First-principles data

Task: estimate the PBE+D3(BJ) result for BiSbTe₃ (Cm) (Cm order with 56% unlike pairs).
Answer: relative energy taking the Cm atomic ordering with 41% unlike-species pairs as zero 1.382 meV atom⁻¹